## glassy AlOF, reaction Al* + 3 F* + 2 H(Me2amd)(g) → Al vacancy + AlF(Me2amd)2(g) + 2 HF(g) (Me2amd = N,N'-dimethylacetamidinate) at a top Al atom (originally bonded to 4 F and 2 O), after surface restructuring, in a cell of 1.39 nm²
RPBE//r2SCAN+rVV10 results
remark: r2SCAN+rVV10 missed its lab check on which materials etch; one site of one small amorphous model
net reaction energy per atom removed: 3.57 eV

## amorphous InGaZnO4 quenched at 270 K/ps, 96 O atoms, quenched sample no. 5, free of defects
r2SCAN results
remark: not checked against measurements; a learned potential made the glass
O 1s XPS binding energy shift from the all-O average (initial-state approximation, mean of the 7 sites bonded to 2 In and 2 Zn): -0.12 eV
mean initial-state O 1s BE shift of the 3 atoms with 3 In nearest neighbors (vs. the overall O mean): -0.28 eV
O 1s XPS binding energy shift from the all-O average (initial-state approximation, mean of the 3 sites bonded to 3 In and 1 Ga): 0.34 eV
O 1s XPS binding energy shift from the all-O average (initial-state approximation, mean of the 3 sites bonded to 3 In and 1 Zn): -0.01 eV
O 1s XPS binding energy shift from the all-O average (initial-state approximation, mean of the 9 sites bonded to 1 In and 2 Ga): 0.06 eV
mean initial-state ΔEB(O 1s) of the 5 atoms bonded to 1 In, 2 Ga and 1 Zn (vs. mean of all O): 0.39 eV

## β-Si3N4(0001) functionalized with NH2 at 6.0/nm² and NH at 6.0/nm², band of the antisymmetric N-H stretch of hydrogen-bonded NH2 bonded to Si (one mode per cell) at the reacting site after the step N-H* + MoF6 → N-MoF5* + HF, in-plane cell area of 1.5 nm²
r2SCAN+rVV10 results
remark: such values missed their lab check in r2SCAN+rVV10; the product may have lower forms; rough for a hydrogen-bonded group
Morse-corrected vibrational frequency: 3417 cm^-1

## gas-phase dissociation GeH2(PMe3) → GeH(PMe3) + H
CCSD(T)//ωB97X-D3(BJ) results
remark: not checked against measurements
BDE at 0 K: 2.97 eV

## gas-phase dissociation SiMe2(NCO)⁻ → SiMe(NCO) + CH3⁻
ωB97M-V//ωB97X-D3(BJ) results
remark: not checked against measurements
fragmentation energy at 0 K: 3.84 eV

## fluorinated α-Al2O3(0001), θ(F) = 10.2 nm⁻², reaction Al* + F* + H2(g) → AlH* + HF(g) at a top Al atom (originally bonded to 3 F and 3 O), after surface restructuring, in a cell of 1.37 nm²
RPBE//r2SCAN+rVV10 results
remark: not checked against measurements; a state may be metastable; the starting site has a lower form; the surface has many rebuilt forms, and lower ones may exist
ΔE of ligand uptake: 1.53 eV

## gas-phase reaction SnF(OH)3 → Sn(OH)3 + F
a collision-limit estimate on ωB97M-V//PBE0-D3(BJ) results
remark: not checked against measurements
log10 of the upper-bound first-order rate constant (s⁻¹) in the high-pressure limit at 200 °C: -34.9
log10 of the upper-bound first-order rate constant (s⁻¹) in the high-pressure limit at 300 °C: -25.9
log10 of the upper-bound first-order rate constant (s⁻¹) in the high-pressure limit at 400 °C: -19.6

## freestanding (112)-oriented tetragonal HfO2 (P42/nmc) thin film with a thickness of 8 cation layers, indexed with a = 3.6 Å, b = 3.6 Å, c = 5.2 Å, no adsorbates
one-shot HSE06 on r2SCAN+rVV10 orbitals and geometries results
remark: this method missed its lab check; it may have no barrier to the lower form; only metastable; the k-mesh can miss a band edge
ionisation energy from the bulk band edge (face with the higher vacuum level): 6.99 eV
IP (bulk VBM, lower-vacuum-level side): 6.96 eV

## bare tungsten(110), bis(cyclopentadienyl)cobalt adsorbed, A = 1.13 nm² per cell
RPBE//r2SCAN+rVV10 results
remark: not checked against measurements; the adsorbed molecule has a nearly broken bond
molecular adsorption energy (negative if bound): -1.71 eV

## amorphous Ga-Zn oxide (Ga:Zn = 1:5), O atom (bonded to 3 Zn; 3.25 Å from the defect) at interstitial H (charge -1; as H on metal; nearest metals Zn at 1.6 Å, Zn at 1.7 Å, Zn at 2.2 Å, Zn at 2.8 Å and Zn at 3.2 Å)
HSE06 on r2SCAN geometries results
remark: such values missed their lab check; a learned potential made the glass; usually not the lowest form at this charge; includes a lasting rearrangement of the glass
¹⁷O NMR quadrupolar coupling parameter C_Q: 3.10 MHz

## copper (space group Fm-3m, #225), cleavage fracture on a (111) plane decorated with Ti_Cu substitutional defects, Γ_Ti = 4.52 nm⁻² (1 per 4 primitive 2D cells), cell charge q = 0, cleaved between atomic planes spaced by 2.06 Å
r2SCAN results
normal traction Tn at rigid opening δ = 2.2 Å: 3.80 GPa

## N_O in amorphous In-Ga-Zn-O (In:Ga:Zn = 1:2:1), O position with first-shell Ga at 1.82, 1.85, 2.09 Å in the undefected host, EF at the CB minimum, (1/2)N2 and (1/2)O2 as energy references
DD-PBE0 results
remark: a learned potential made the glass; not checked against measurements, and a related check on crystals missed; one site in one model
formation energy in charge state -1: 3.04 eV

## 4H-carborundum, oxygen–oxygen defect pair (O_i–O_i), 4H polytype, charge -1, spin 1/2, about C1 symmetry, nucleus: Si with 4 C at 1.86 to 1.90 Å, 1.86 Å from the atom with the most spin
HSE06 results
remark: this charge is never the stable one
N↑ − N↓ in the atom's Voronoi cell: 0.012 electrons
integrated s spin density inside the atomic PAW sphere: -0.002 electrons
d-projected spin magnetization within the atom's PAW sphere: 0.007 electrons

## N_O in amorphous In-Ga-Zn-O (In:Ga:Zn = 1:1:4), at an O site with original bond lengths of 1.90 and 1.91 Å (Zn–O) and 2.07 Å (In–O)
DD-PBE0 results
remark: a learned potential made the glass; not checked against measurements, and a related check on crystals missed; a single hole may be bound too weakly; one site in one model; may include the glass's own relaxation
(0/1−) defect level below the bottom of the conduction band: 1.10 eV
(0/1−) defect level above the top of the valence band: 2.22 eV

## H-passivated Si(100)-2×1 with each dimer atom bonded to one H, reaction Si-H* + Mo(PhEt)2 → Si-Mo(PhEt)(PhEt·H)* (Mo(PhEt)2 = bis(ethylbenzene)molybdenum), 1.18 nm² surface unit cell, gas-phase pressure of 10 Pa
transition-state theory on HSE06-D3(BJ)//r2SCAN+rVV10 results
remark: r2SCAN+rVV10 missed its lab check on sticking probabilities; a lower path may exist; a structure isn't fully relaxed; an electron probably moves on adsorption; crowded by its periodic images; the saddle may be that of another motion
log10 of the gross forward rate per site in s⁻¹ at 250 °C, not corrected for the reverse reaction: -8.0

## adsorbate-free Au(111), reaction SiMe3(NMe2) → SiMe3* + NMe2* (dissociative adsorption), A = 1.16 nm² per surface cell
rev-vdW-DF2//r2SCAN+rVV10 results
remark: not checked against measurements; a structure isn't fully relaxed
product energy referenced to the separated reactants: 0.63 eV

## (11-20) 180° domain wall in wurtzite Al0.667Yb0.333N, armchair IDB, one randomly generated alloy supercell, N = 240 sites
LDA on r2SCAN+rVV10 geometries results
remark: not checked against measurements; the path didn't fully converge
mean ΔEDW,mig (flat wall, single step): 157 mJ/m²

## isolated neutral Zr–Nb atom pair, different orbitals for different spins, lowest state found
scalar-relativistic r2SCAN results
⟨S^2⟩ at 1.3 Å separation: 0.75
⟨S^2⟩ at 1.4 Å separation: 0.75
⟨S^2⟩ at 1.5 Å separation: 0.75
⟨S^2⟩ at 1.6 Å separation: 0.75
⟨S^2⟩ at 1.8 Å separation: 1.76
⟨S^2⟩ at 2 Å separation: 3.79

## eta-phase (Nb3Ni2Si), relaxed using the r2SCAN functional
PBEsol + Boltzmann transport with a constant mean free path results
remark: the same calculation in r2SCAN missed its lab check; may not be converged
Hall carrier density at 295 K from the absolute value of the average Hall coefficient: 1.01 ×10²² cm⁻³
Hall mobility per nm of mean free path at 295 K: 2.44 cm² V⁻¹ s⁻¹

## BH2 on acac-precovered Rh(111) (1.3 acac/nm²), 1.57 nm² cell, acac: acetylacetonate
rev-vdW-DF2 results
remark: this method missed its lab check on clean surfaces; a bond is so stretched that an adsorbate may be little more than its pieces; the clean surface's cell may differ in width
ΔE_ads relative to the clean surface (positive = weaker adsorption): -0.01 eV

## the gas-phase reaction In(OtBu)3 → In(OH)(OtBu)2 + Me2C=CH2
transition-state theory on CCSD(T)//PBE0-D3(BJ) results
remark: not checked against measurements
log10 of the first-order rate coefficient at the high-pressure limit, in s⁻¹, at 200 °C: -13.2
log10 of the first-order rate coefficient at the high-pressure limit, in s⁻¹, at 300 °C: -8.3
log10 of the first-order rate coefficient at the high-pressure limit, in s⁻¹, at 400 °C: -4.8

## gas-phase reaction SiF(NMe2)3 → SiF(NMe2)2 + NMe2
PBE0-D3(BJ) results
remark: not checked against measurements
reaction enthalpy for bond cleavage at 298 K: 400.1 kJ mol⁻¹
entropy of reaction at 298 K and 1 bar: 201 J/(mol K)

## isolated neutral Hf–Re atom pair, pair energy minus the sum of the isolated-atom energies, lowest state found
scalar-relativistic r2SCAN results
remark: not checked against measurements
E_int at R = 1 Å: 258.6 eV

## amorphous Ga2O3, Ga atom (bonded to 5 O and 1 H; to 5 O without the defect; 2.06 Å from the defect) at interstitial H (charge -1; as H on metal; nearest metals Ga at 1.6 Å, Ga at 2.1 Å, Ga at 2.8 Å, Ga at 2.8 Å and Ga at 3.5 Å)
r2SCAN results
remark: not checked against measurements; a learned potential made the glass; usually not the lowest form at this charge; without the cell's charged background, about 0.2 eV higher per unit of positive charge; with the core hole its sign may differ
ΔEB(Ga 1s, initial state) with respect to the pristine-film Ga average: 0.05 eV
Ga 1s binding energy shift in the initial-state approximation, relative to the same atom without the defect: -0.17 eV